According to r2SCAN+rVV10, Ba5AuBi2O [P4/mmm] has a density of states at the Fermi energy including spin-orbit interaction of 0.35 per eV per atom.
According to r2SCAN meta-GGA, Ba2Mg4In3Sn [P-4m2] has a density of states at the Fermi energy including spin-orbit interaction of 0.52 per eV per atom.
According to r2SCAN meta-GGA, ScNi2Sb [P6_3/mmc] has a density of states at the Fermi energy including spin-orbit interaction of 0.74 per eV per atom.
At the r2SCAN meta-GGA level, Ta5Co8 [R-3m] shows a density of states at the Fermi energy including spin-orbit interaction of 0.57 per eV per atom and an atomization energy per atom with SOC of 5.80 eV atom⁻¹.
At the r2SCAN meta-GGA level, Cs4Au3 [I-43d] shows a density of states at the Fermi energy including spin-orbit interaction of 1.07 per eV per atom.
At the r2SCAN+rVV10 level, Ba4SbBr3 [P2/c] shows a density of states at the Fermi energy including spin-orbit interaction of 0.48 per eV per atom.
According to r2SCAN meta-GGA, Hf2CAs [P6_3/mmc] has a density of states at the Fermi energy including spin-orbit interaction of 0.46 per eV per atom.
At the r2SCAN meta-GGA level, Sr2PtAgN [P4/mmm] shows a density of states at the Fermi energy including spin-orbit interaction of 0.35 per eV per atom.
According to r2SCAN meta-GGA, MgZn2-type DyOs2 has a density of states at the Fermi energy including spin-orbit interaction of 0.95 per eV per atom.
At the r2SCAN meta-GGA level, Na3Np3SnS8 [R-3m] shows a density of states at the Fermi energy including spin-orbit interaction of 0.40 per eV per atom.
According to r2SCAN meta-GGA, CaLaNi2Sb2 [P6_3/mmc] has a density of states at the Fermi energy including spin-orbit interaction of 0.46 per eV per atom.
According to r2SCAN meta-GGA, Ni3AuGa2 [P4/mmm] has a density of states at the Fermi energy including spin-orbit interaction of 0.46 per eV per atom.
At the r2SCAN meta-GGA level, RuPd3Pt4 [I4/mmm] shows a density of states at the Fermi energy including spin-orbit interaction of 1.30 per eV per atom.
According to r2SCAN meta-GGA, V6WRe [P4/mmm] has a density of states at the Fermi energy including spin-orbit interaction of 1.11 per eV per atom.
At the r2SCAN meta-GGA level, Hg5Tl2Te [Cm] shows a density of states at the Fermi energy including spin-orbit interaction of 0.08 per eV per atom.
According to r2SCAN meta-GGA, Hf2Zr2Ti3 [C2/m] has a density of states at the Fermi energy including spin-orbit interaction of 1.11 per eV per atom and an atomization energy per atom with SOC of 5.22 eV atom⁻¹.